Computed values

- TmFeO3 (space group Pnma): derived from the RPA on the spins' coupling (on r2SCAN+U's orbitals) energy gain of the best antiparallel spin arrangement over parallel alignment in the random phase approximation 175 meV per magnetic atom